Simulation summary

GaAs, As_Ga-Sn_Ga, charge 0, spin 1/2, about Cs symmetry, nucleus: As with 3 Ga at 2.44 to 2.45 Å and 1 As at 2.51 Å, 2.51 Å from the atom with the most spin by PBEsol on HSE06 geometries -> ⁷⁵As nuclear quadrupole coupling constant 56.0 MHz, local spin population from Voronoi analysis 0.074 electrons
amorphous InGaZnO4 of low density (4.75 g/cm³), Ga atom (with a share of the trapped electrons; neighbours O at 1.85, 1.88 and 1.89 Å; nearest metal Zn at 2.45 Å; 4.6 Å from the defect) at interstitial H (charge -1; as a hydroxyl; nearest metals Zn at 2.6 Å, Zn at 2.7 Å, In at 3.0 Å, Ga at 3.5 Å and In at 3.8 Å) by LAK ΔSCF on r2SCAN geometries (remark: not checked against measurements; a learned potential made the glass; the structure isn't a minimum in HSE06; metals trap two of the electrons, and in HSE06 such forms are almost never as stable as charge +1; includes a lasting rearrangement of the glass; without the cell's charged background, about 0.2 eV higher per unit of positive charge) -> Ga 2p BE shift vs. mean Ga BE of the defect-free film -0.93 eV
H3PO4-mediated Si–O bond scission in the SiO2 model cluster Si(OH)F2-OSiH3 in water, 6 extra explicit H2O, [etchant] = 1 M, associative pathway by ωB97M-V/SMD//B3LYP-D4 (remark: this method missed its lab check) -> free energy of activation ΔG_act (25 °C, max. rise from reactants or any prior minimum) 57.3 kJ/mol, base-10 logarithm of the per-bond Eyring rate in s⁻¹ at 25 °C and an etchant concentration of 1 mol L⁻¹ 2.8, dilute-limit log k at 25 °C (k = second-order Eyring rate constant per bond in M⁻¹ s⁻¹) 2.8
overall reaction Ti(N(CH3)2)4(g) + 2 SiH3N(CH3)2(g) → TiSi2(s) + 4 HN(CH3)2(g) + 2 CH3NCH2(g) + 2 H2(g) by CCSD(T) with measured sublimation enthalpies and rev-vdW-DF2's formation energy of the solid -> ΔHr at 298 K 2.38 eV
the aqueous cleavage of the Si-O bond of Si(OH)2F-OSiH3 (a cluster model of SiO2) by HF2⁻, 2 further explicit waters, etchant at 1 mol/L, associative path by DLPNO-CCSD(T)/CBS//B3LYP-D4 plus ωB97M-V/SMD solvation (remark: this method missed its lab check; the change with temperature is unreliable; rough, as its top isn't a saddle) -> base-10 logarithm of the per-bond Eyring rate in s⁻¹ at 80 °C and an etchant concentration of 1 mol L⁻¹ 6.5
α-cristobalite SiO2(101) with 4.9 single silanols per nm², reaction O-SiH2I* + OH → O-SiHI* + H2O (hydrogen abstraction by a radical; following O-H* + SiH2I2 → O-SiH2I* + HI; the grafted Si is bonded to one O of the surface), 1.63 nm² cell by HSE06-D3(BJ)//r2SCAN+rVV10 with a ωB97M-V cluster correction (remark: not checked against measurements; a lower path may exist; depends by tenths of an eV on whether the radical is hydrogen-bonded; depends on whether the radical takes a hydrogen bond; the saddle may be that of another motion) -> ΔE‡ relative to the adsorbed reactants 0.18 eV, relative energy of the TS (separated reactants = 0) -0.15 eV, reverse activation barrier Ea,r with respect to the adsorbed products 1.58 eV, overall activation energy (maximum energy increase from any state to any later state, including desorption) 0.50 eV
monoclinic ZrO2 [P21/c], Nb_Zr-v_O, ground-state configuration in each charge state by DD-r2SCAN (remark: its two charges lie on unlike sites or axes; not checked against measurements) -> charge-state transition level (+1/0) referenced to the VBM 4.30 eV, pressure coefficient of the (+1/0) transition level relative to the valence band maximum 19 meV/GPa, pressure coefficient of the depth of the (+1/0) charge transition level below the conduction band edge -17 meV/GPa
a-HfSiO4, reaction Si-O + HBr → Si-Br + H-O of one molecule with one Si-O bond, minimum encountered when sampling such bonds by PBE0-D3(BJ) on r2SCAN+rVV10 geometries (remark: barely checked against measurements; a learned potential made the glass; probably about 0.2 eV too low, to judge by coupled cluster on molecules; the search is unsure in glasses with a metal; the molecule may have easier ways to react; the attacked bond doesn't fully break; a higher saddle may lie on the way) -> relative TS energy ΔETS (w.r.t. the gas-phase reactant and guest-free glass) 0.26 eV
ZrB2 [P6/mmm], vacancy-mediated migration of gold, substituting for Zr, as a complex with a vacant Zr site by DFT (r2SCAN) (remark: not checked against measurements; activation energies built on it missed their lab check) -> activation energy for migration within the (001) plane 4.77 eV, upper bound on the barrier to 3D long-range migration, Em 8.19 eV, E_saddle,max (solute hops) − E_min (solute–vacancy pair) 4.77 eV
fluorinated α-Al2O3(0001), with 5.1 terminal F and 5.1 bridging F per nm², etch step *AlF2 + *O + HF(g) + HF(g) → *AlF2-F + *O-H + HF(g) (HF splitting its H-F bond over AlF2 and O, with a second HF as the proton's relay), 1.37 nm² cell by RPBE//r2SCAN+rVV10 (remark: not checked against measurements; other bonds change too; the product isn't quite the equation's) -> ΣE(isolated products) − ΣE(isolated reactants) 0.07 eV, reaction energy from separated reactants to adsorbed products -0.15 eV
ordered Mg0.75Cd0.25Te [P-43m], Cr_Mg center, atomically ordered alloy by DD-RSH-CAM (remark: this method missed its lab check) -> minimum stable charge q_min -1 e
gas-phase dissociative ionization e⁻ + Pt(C2Me2)(CO)2 → Pt(CO)2 + MeC≡CMe⁺ + 2 e⁻, C2Me2: 2-butyne by ωB97M-V//ωB97X-D3(BJ) (remark: not checked against measurements) -> reaction threshold energy from thermochemistry at 0 K 10.46 eV
HCHO* dissociation into HCO* + H* on the Ir(111) surface at an acac coverage of 3.1 nm⁻², 1.61 nm² cell, acac: acetylacetonate by optB88-vdW//rev-vdW-DF2 (remark: not checked against measurements; the layer rearranges into a higher form than its reference, and a lower one may exist; the layer rearranges into a lower form than its reference; the layer has a lower arrangement that the search missed; the search may have missed a lower arrangement of the layer) -> reaction energy E_rxn, non-interacting separate adsorbates -0.39 eV
(Y, H)-codoped HfO2 in the antipolar Pbca structure (3.12% cation and 1.56% anion substitution, respectively), stress-free, Hf31YO63H SQS supercell, one configuration by DFT (r2SCAN) (remark: not checked against measurements) -> total energy relative to the ferroelectric orthorhombic phase (Pca21) -13.6 meV per formula unit
clean Ni(111) surface, N atom (in C6H18N3Ti; bonded to 2 C and Ti, and to Ni of the surface) of the adsorbed product of the step Ti(NMe2)4 → Ti(NMe2)3* + NMe2*, θ = 1.20 nm⁻² by PBEsol ΔSCF on r2SCAN+rVV10 geometries (remark: its lab check passed, but had no case like this; the product may have lower forms) -> N 1s BE (vs. EF, one-point calibration to experiment) 398.47 eV
Si42C10O64 model of amorphous silicon oxycarbide containing 9 at.% carbon and no hydrogen, reaction Si-O + HBr → Si-Br + H-O of one molecule with one Si-O bond, state: reactant complex, site: one bond picked for low ETS, r = 1.65 Å, attacked Si coordination: 3 O + 1 C, leaving O coordination: 2 Si at 92° to the bond by r2SCAN+rVV10 (remark: the glass is a bond-switching model) -> net atomic charge on the attacked Si (Bader) 3.13 e, leaving O Bader charge -1.58 e, Bader charge of the bromine from the molecule -0.31 e, Bader charge of the transferred hydrogen 0.29 e
amorphous InGaZnO_x (In/Ga/Zn molar ratio 1/3/6), 14 O atoms (those within 4 Å of the defect) at an O vacancy holding one H (charge -1; as H on metal; the missing O was bonded to 4 Zn; nearest metals Zn at 1.6 Å, Zn at 1.8 Å, Zn at 1.8 Å, Zn at 2.3 Å and Zn at 3.1 Å) by DFT (r2SCAN) (remark: not checked against measurements; a learned potential made the glass; metals trap two of the electrons, and in HSE06 such forms are almost never as stable as charge +1; without the cell's charged background, about 0.2 eV higher per unit of positive charge) -> mean initial-state chemical shift in O 1s binding energy with respect to the same sites in the defect-free host -0.18 eV
amorphous gallium zinc oxide with an atomic Ga:Zn ratio of 2:1, O atom (bonded to 2 Ga and 1 Zn; 2.95 Å from the defect) at an O vacancy holding two H (charge +2; as one H on metal and a hydroxyl; the missing O was bonded to 2 Ga and 1 Zn; nearest metals Zn at 1.7 Å, Ga at 1.8 Å, Ga at 3.1 Å, Ga at 3.3 Å and Ga at 3.3 Å) by LAK on r2SCAN geometries (remark: such values missed their lab check; a learned potential made the glass; includes a lasting rearrangement of the glass) -> C_Q(¹⁷O) 5.06 MHz
amorphous InGaZnO_x (In/Ga/Zn molar ratio 1/2/1), Ga atom (bonded to 4 O; 2.60 Å from the defect) at an O vacancy with one H 3.3 Å away (charge -1; as H on metal; the missing O was bonded to 2 Ga and 1 Zn; the metals nearest to the vacant site are In at 1.5 Å, Ga at 1.8 Å, Zn at 2.1 Å, In at 3.2 Å and Ga at 3.3 Å) by HSE06 on r2SCAN geometries (remark: such values missed their lab check; a learned potential made the glass; metals trap two of the electrons, and in HSE06 such forms are almost never as stable as charge +1; the sign means little, as η is near 1) -> ⁷¹Ga C_Q 12.9 MHz
MoSi2 [I4/mmm], Be_Si center, rich limits from the elemental reference phases or the onset of spontaneous vacancy formation, neglecting secondary compound phases by DFT (r2SCAN) (remark: not checked against measurements; may not be converged with the cell's size) -> Be impurity formation energy in the Mo-rich limit, referenced to bulk Be -0.24 eV, Be impurity formation energy in the Si-rich limit, referenced to bulk Be 0.47 eV
bare Si(100), with buckled dimers (p(2×2)), reaction Si2Cl6 → SiCl3* + SiCl3* (dissociative adsorption; SiCl3 = trichlorosilyl), 1.18 nm² cell by r2SCAN+rVV10 -> μ_after − μ_before for the surface in this step (per cell, outward component, without any gaseous product) -0.12 e Å
P-site vacancy close to the HfO2/InP(001) interface (In-terminated substrate), 4.9 Å into the InP from interface 2, the lower cation-terminated (001) face of InP against HfO2, at a site bonded to 4 In by hybrid DFT (HSE06) (remark: one site in one model; a metastable level; this method missed its lab check; includes rebonding) -> vertical charge transition level above the InP VBM (charge 0 → -1) 1.27 eV, Franck-Condon shift in the final state of the 0 → -1 charge transition 0.55 eV, vertical charge transition level above the InP VBM (charge -1 → 0) 0.31 eV, Franck-Condon shift in the final state of the -1 → 0 charge transition 0.41 eV, mass-weighted structural difference between the equilibrium geometries in charge states 0 and -1 7.3 amu^½ Å
bare AlN(10-10), ordered monolayer of the phosphonic acid C12H11O3P (R-PO(OH)2 → RPO3H* + H*, R = biphenyl-4-yl, H* on a surface anion), 4.32 molecules per nm², 2 per cell by r2SCAN+rVV10 on rev-vdW-DF2 geometries (remark: not checked against measurements; protons moved, so the layer isn't quite the equation's product; the molecules pull a cation off the surface, and may etch it) -> grafting energy per molecule from the vapour onto the ungrafted surface (favourable when negative) -6.56 eV
GaN, Al_Ga-v_Ga, charge -2, C1 symmetry, local vibrational mode: the highest of 5 found about its light atoms, mainly a stretch of N-Al by DFT (r2SCAN) -> fractional contribution to the kinetic energy of the mode from one nitrogen atom located 1.80 Å from the defect aluminum 0.75, proportion of the vibrational mode's kinetic energy localised on the aluminum of the defect 0.18
BPSG dielectric containing three boron and two phosphorus atoms per 14 silicon atoms (represented by Si28B6P4O75), reaction Si-O + HCl → Si-Cl + H-O of one molecule with one Si-O bond, molecular precursor state at one 140° Si–O–Si bridge selected for a low transition state, bond to be broken 1.61 Å, 4 O on the attacked Si, 2 Si on the leaving O by r2SCAN+rVV10 (remark: the glass is a bond-switching model) -> interatomic distance from the attacked Si center to the leaving-group O 1.61 Å, Si–Cl distance (attacked atom to the molecule's Cl) 3.35 Å, distance d(Cl–H) between the molecule's Cl and the H being transferred 1.31 Å, separation between the departing oxygen and the hydrogen being transferred 3.05 Å
amorphous In-Zn oxide (In:Zn = 2:1), O atom (bonded to 3 In and 1 Zn at 2.12 to 2.30 Å), defect-free, quenched sample 6 by HSE06 on r2SCAN geometries (remark: such values missed their lab check; a learned potential made the glass) -> C_Q(¹⁷O) 2.13 MHz
amorphous In-Ga oxide (In:Ga = 1:1), O atom (bonded to 2 In and 1 Ga; 3.64 Å from the defect) at interstitial H (charge +1; as a hydroxyl; nearest metals Ga at 2.4 Å, Ga at 2.5 Å, In at 2.6 Å, In at 2.6 Å and In at 2.7 Å) by LAK on r2SCAN geometries (remark: such values missed their lab check; a learned potential made the glass; the sign means little, as η is near 1) -> C_Q(¹⁷O) 3.40 MHz
bare monoclinic HfO2(001), N atom (bonded to 3 H, and to Hf of the surface; donating an H bond to O) of intact adsorbed NH3, coverage 0.95 per nm² by PBEsol ΔSCF on r2SCAN+rVV10 geometries (remark: its lab check passed, but had no case like this; the surface is metastable, as it has a lower form) -> N 1s core ionization energy (relative to the vacuum level of the surface with no adsorbate, calibrated using one experimental peak) 405.93 eV
β-Si3N4(0001) with 6.0 NH2 and 6.0 NH per nm², Fe atom (in C4FeO4; bonded to 4 C, and to N of the surface) of the adsorbed product of the step Fe(CO)5 → Fe(CO)4* + CO, coverage 0.67 per nm² by r2SCAN on r2SCAN+rVV10 geometries (remark: the product may have lower forms; less sure, as electrons probably drifted into a level that the hole pulls down) -> QTAIM charge of Fe in the presence of the core hole, including the hole's charge 0.75 e, ΔN_Bader of the adsorbate (core-hole state minus ground state, overestimates charge transfer) 0.21
amorphous indium gallium oxide with an atomic In:Ga ratio of 1:5, O atom (bonded to 1 In and 3 Ga at 1.92 to 2.17 Å), melt-quench model no. 7, without defects by DFT (r2SCAN) (remark: such values missed their lab check; a learned potential made the glass) -> C_Q(¹⁷O) 3.23 MHz, electric-field-gradient (EFG) asymmetry η 0.67
gas-phase dissociation TaCl4(Me-amd) → TaCl3(Me-amd) + Cl, Me-amd: N,N'-dimethylacetamidinato by PBE0-D3(BJ)//ωB97X-D3(BJ) (remark: not checked against measurements) -> bond cleavage energy at 0 K 3.89 eV
decomposition step of surface-bound cyclic CH2CH2CH2CH2CH2 to cyclic CH2CH2CH2CH2CH plus adsorbed H on Co/Si-terminated CoSi2(110) by harmonic transition-state theory on RPBE//rev-vdW-DF2 (remark: the reactant is unbound in this method, so this means little) -> log10(kf/s⁻¹) at 200 °C 0.5, log10(kf/s⁻¹) at 300 °C 2.5, log10(kf/s⁻¹) at 400 °C 3.9